DFT results

- Ru2Co8In5Ga (space group I4/mmm): DFT (r2SCAN) calculated bandgap energy 0.00 eV
- La3RuSn (space group P21/m), (010) surface, 3.6 Å film: EV93 calculated bandgap energy 0.00 eV